Compound  System  Functional  Remark  ε(-1/-2) − E_VBM, Si [eV]
a Si vacancy with added 2 H near the interface of Si3N4 on Si(001)  1.2 Å into the Si from interface 1  DFT-HSE06  one site in one model; one charge is only metastable; this method missed its lab check  1.51